1. aqueous conversion of [In(C3H5NO2S)(H2O)4]⁺ (distorted octahedral, singlet, ligand bound by 1 amine N and 1 thiol S) to [In(C3H5NO2S)(H2O)3]⁺ (octahedral, singlet, ligand bound by 1 amine N, 1 carboxyl O and 1 thiol S), balanced by liquid water; ligand, in any protonation state: L-cysteinate: r2SCAN-D4/SMD//B3LYP-D4 with no outer waters (remark: not checked against measurements) standard Gibbs energy change at 25 °C -8.6 kJ/mol
2. the aqueous conversion of [Zr(C3H2O4)(OH)2(H2O)3] (distorted pentagonal bipyramidal, singlet, ligand bound by 2 carboxyl O) to [Zr(C3H3O4)(OH)3(H2O)2] (octahedral, singlet, ligand bound by 1 carboxyl O, protonated at carboxyl O), balanced by liquid water; ligand, in any protonation state: malonate: LC-ωPBE-D3(BJ)/SMD//B3LYP-D4 with no outer waters (remark: not checked against measurements) standard Gibbs energy change at 25 °C 8.0 kJ/mol
3. aqueous conversion of [Cu(CH3O3S)(H2O)3] (roughly tetrahedral, singlet, ligand bound by 1 sulfuryl O) to [Cu(CH3O3S)(H2O)2] (T-shaped, singlet, ligand bound by 1 sulfuryl O), balanced by liquid water; ligand, in any protonation state: methanesulfonate: PBE0-D3(BJ)/SMD//B3LYP-D4 with no outer waters (remark: not checked against measurements) standard Gibbs energy change at 25 °C -9.4 kJ/mol
4. aqueous conversion of [BiCl5(H2O)]²⁻ (octahedral, singlet) to [BiCl5]²⁻ (square pyramidal, singlet), water gained or lost referenced to the liquid: LC-ωPBE-D3(BJ)/SMD//B3LYP-D4 with no outer waters (remark: not checked against measurements) standard Gibbs energy change at 25 °C -7.0 kJ/mol
5. the aqueous conversion of [Ba(NH3)(H2O)8]²⁺ (capped square antiprismatic, singlet) to [Ba(NH3)(H2O)6]²⁺ (capped trigonal prismatic, singlet), balanced by liquid water: LC-ωPBE-D3(BJ)/SMD//B3LYP-D4 with no outer waters (remark: not checked against measurements) standard Gibbs energy change at 25 °C -19.5 kJ/mol
6. the aqueous conversion of [YF4(OH)(H2O)2]²⁻ (pentagonal bipyramidal, singlet) to [YF4(OH)(H2O)]²⁻ (octahedral, singlet), balanced by liquid water: PBE0-D3(BJ)/SMD//B3LYP-D4 with no outer waters (remark: not checked against measurements) standard Gibbs energy change at 25 °C -16.7 kJ/mol
7. aqueous conversion of [TiO(C2H3O2)(OH)3(H2O)]²⁻ (distorted octahedral, singlet, ligand bound by 1 carboxyl O) to [Ti(C2H3O2)(OH)5]²⁻ (octahedral, singlet, ligand bound by 1 carboxyl O), balanced by liquid water; ligand, in any protonation state: acetate: ωB97M-V/SMD//B3LYP-D4 with no outer waters (remark: not checked against measurements) standard Gibbs energy change at 25 °C 4.2 kJ/mol
8. aqueous conversion of [Sb(C2O4)(OH)(H2O)] (distorted seesaw, singlet, ligand bound by 2 carboxyl O) to [Sb(C2O4)(OH)] (trigonal pyramidal, singlet, ligand bound by 2 carboxyl O), balanced by liquid water; ligand, in any protonation state: oxalate: LC-ωPBE-D3(BJ)/SMD//B3LYP-D4 with no outer waters (remark: not checked against measurements) standard Gibbs energy change at 25 °C 7.4 kJ/mol
9. aqueous conversion of [WO3(H2SiO4)]²⁻ (distorted trigonal bipyramidal, singlet, ligand bound by 2 O, protonated at O ×2) to [WO3(H3SiO4)(OH)]²⁻ (trigonal bipyramidal, singlet, ligand bound by 1 O, protonated at O ×3), balanced by liquid water; ligand, in any protonation state: silicate: LC-ωPBE-D3(BJ)/SMD//B3LYP-D4 with no outer waters (remark: not checked against measurements) standard Gibbs energy change at 25 °C 6.3 kJ/mol
10. aqueous conversion of [In(HCO3)(OH)(H2O)4]⁺ (octahedral, singlet, ligand bound by 1 O, protonated at O) to [In(HCO3)(OH)(H2O)5]⁺ (pentagonal bipyramidal, singlet, ligand bound by 1 O, protonated at O), balanced by liquid water; ligand, in any protonation state: carbonate: ωB97M-V/SMD//B3LYP-D4 with no outer waters (remark: not checked against measurements) standard Gibbs energy change at 25 °C 17.3 kJ/mol
11. aqueous conversion of [Pd(C2H7NO)(H2O)2]²⁺ (square planar, singlet, ligand bound by 1 alcohol OH and 1 amine N, protonated at coordinated alcohol O) to [Pd(C2H7NO)(H2O)3]²⁺ (square planar, singlet, ligand bound by 1 amine N, protonated at alcohol O), balanced by liquid water; ligand, in any protonation state: ethanolamine: ωB97M-V/SMD//B3LYP-D4 with 12 explicit outer waters and a learned potential's vibrations (remark: not checked against measurements; unsure by about 10 kJ/mol) standard Gibbs energy change at 25 °C 3.0 kJ/mol
12. aqueous conversion of [Cu(C7H5O2)(H2O)5]⁺ (octahedral, doublet, ligand bound by 1 carboxyl O) to [Cu(C7H5O2)(H2O)3]⁺ (square pyramidal, doublet, ligand bound by 2 carboxyl O), balanced by liquid water; ligand, in any protonation state: benzoate: r2SCAN-D4/SMD//B3LYP-D4 with no outer waters (remark: not checked against measurements) standard Gibbs energy change at 25 °C 3.8 kJ/mol
13. aqueous conversion of [Hf(C5H7O2)(OH)(H2O)4]²⁺ (pentagonal bipyramidal, singlet, ligand bound by 2 carbonyl O) to [Hf(C5H7O2)(OH)(H2O)5]²⁺ (dodecahedral, singlet, ligand bound by 2 carbonyl O), balanced by liquid water; ligand, in any protonation state: acetylacetonate: PBE0-D3(BJ)/SMD//B3LYP-D4 with no outer waters (remark: not checked against measurements) standard Gibbs energy change at 25 °C 18.6 kJ/mol
14. aqueous conversion of [Zn(C2H2O2S)(H2O)4] (octahedral, singlet, ligand bound by 1 carboxyl O and 1 thiol S) to [Zn(C2H2O2S)(H2O)2] (tetrahedral, singlet, ligand bound by 1 carboxyl O and 1 thiol S), balanced by liquid water; ligand, in any protonation state: thioglycolate: r2SCAN-D4/SMD//B3LYP-D4 with no outer waters (remark: not checked against measurements) standard Gibbs energy change at 25 °C -5.0 kJ/mol
15. aqueous conversion of [B(OH)4]⁻ (tetrahedral, singlet) to [BO(OH)2]⁻ (trigonal planar, singlet), water gained or lost referenced to the liquid: ωB97M-V/SMD//B3LYP-D4 with no outer waters (remark: not checked against measurements) standard Gibbs energy change at 25 °C 9.2 kJ/mol
16. aqueous conversion of [In(C6H6O7)(H2O)4]⁺ (capped trigonal prismatic, singlet, ligand bound by 1 alcohol OH and 2 carboxyl O, protonated at carboxyl O and coordinated alcohol O) to [In(C6H6O7)(H2O)6]⁺ (pentagonal bipyramidal, singlet, ligand bound by 1 carboxyl O, protonated at alcohol O and carboxyl O), balanced by liquid water; ligand, in any protonation state: citrate: ωB97M-V/SMD//B3LYP-D4 with 12 explicit outer waters and a learned potential's vibrations (remark: not checked against measurements; unsure by about 10 kJ/mol) standard Gibbs energy change at 25 °C 33.0 kJ/mol
17. aqueous conversion of [SbCl3(OH)]⁻ (seesaw, singlet) to [SbCl3(OH)(H2O)]⁻ (square pyramidal, singlet), water gained or lost referenced to the liquid: PBE0-D3(BJ)/SMD//B3LYP-D4 with no outer waters (remark: not checked against measurements) standard Gibbs energy change at 25 °C 11.2 kJ/mol
18. aqueous conversion of [Cu(C7H4O3)(H2O)4] (octahedral, doublet, ligand bound by 1 carboxyl O and 1 phenolic O) to [Cu(C7H4O3)(H2O)3] (square pyramidal, doublet, ligand bound by 1 carboxyl O and 1 phenolic O), balanced by liquid water; ligand, in any protonation state: salicylate: ωB97M-V/SMD//B3LYP-D4 with 12 explicit outer waters and a learned potential's vibrations (remark: not checked against measurements; unsure by about 10 kJ/mol) standard Gibbs energy change at 25 °C 3.0 kJ/mol
19. the aqueous conversion of [In(C5HF6O2)(H2O)4]²⁺ (octahedral, singlet, ligand bound by 2 carbonyl O) to [In(C5HF6O2)(H2O)5]²⁺ (pentagonal bipyramidal, singlet, ligand bound by 2 carbonyl O), balanced by liquid water; ligand, in any protonation state: hexafluoroacetylacetonate: r2SCAN-D4/SMD//B3LYP-D4 with no outer waters (remark: not checked against measurements) standard Gibbs energy change at 25 °C 9.4 kJ/mol
20. the aqueous conversion of [Mn(HO2)(H2O)5]⁺ (octahedral, sextet, ligand bound by 1 O, protonated at O) to [Mn(H2O2)(OH)(H2O)3]⁺ (trigonal bipyramidal, sextet, ligand bound by 1 OH, protonated at O and coordinated O), balanced by liquid water; ligand, in any protonation state: peroxide: ωB97M-V/SMD//B3LYP-D4 with no outer waters (remark: not checked against measurements) standard Gibbs energy change at 25 °C 18.2 kJ/mol
21. aqueous conversion of [Zn(NH2OH)2(H2O)4]²⁺ (octahedral, singlet, ligand bound by 1 O on N and 1 amine N, protonated at O on N and amine N) to [Zn(NH2OH)2(H2O)3]²⁺ (trigonal bipyramidal, singlet, ligand bound by 1 O on N and 1 amine N, protonated at O on N and amine N), balanced by liquid water; ligand, in any protonation state: hydroxylamine: PBE0-D3(BJ)/SMD//B3LYP-D4 with no outer waters (remark: not checked against measurements; a structure keeps a stray imaginary mode) standard Gibbs energy change at 25 °C 10.7 kJ/mol
22. aqueous conversion of [Pb(C3H2O4)(H2O)3] (seesaw, singlet, ligand bound by 1 carboxyl O) to [Pb(C3H2O4)(H2O)4] (square pyramidal, singlet, ligand bound by 1 carboxyl O), balanced by liquid water; ligand, in any protonation state: malonate: ωB97M-V/SMD//B3LYP-D4 with 12 explicit outer waters and a learned potential's vibrations (remark: not checked against measurements; unsure by about 10 kJ/mol) standard Gibbs energy change at 25 °C 20.0 kJ/mol
23. aqueous conversion of [Ta(O2)2(OH)2(H2O)]⁻ (distorted pentagonal bipyramidal, singlet, ligand bound by 4 O) to [Ta(O2)2(OH)2(H2O)2]⁻ (dodecahedral, singlet, ligand bound by 4 O), balanced by liquid water; ligand, in any protonation state: peroxide: r2SCAN-D4/SMD//B3LYP-D4 with no outer waters (remark: not checked against measurements) standard Gibbs energy change at 25 °C 22.1 kJ/mol
24. aqueous conversion of C10H15N2O8⁻ (singlet, protonated at amine N ×2 and carboxyl O) to C10H15N2O8⁻ (singlet, closed by a hydrogen bond from an acidic OH to another of its oxygens, protonated at amine N ×2 and carboxyl O), ligand, in any protonation state: ethylenediaminetetraacetate: PBE0-D3(BJ)/SMD//B3LYP-D4 with no outer waters (remark: not checked against measurements) standard Gibbs energy change at 25 °C -5.9 kJ/mol